Simulation summary

When Hf7TiC5 [Cm] is calculated with DFT (r2SCAN), the average distance from Hf to its 3 nearest neighbors is 2.264 Å and the average distance from Ti to its 3 nearest neighbors is 2.177 Å.
We ran DFT (PBEsol) on Hf2TiZr3N4 [Cm] and found that its average distance from Hf to its 3 nearest neighbors is 2.223 Å and its average distance from Ti to its 3 nearest neighbors is 2.073 Å.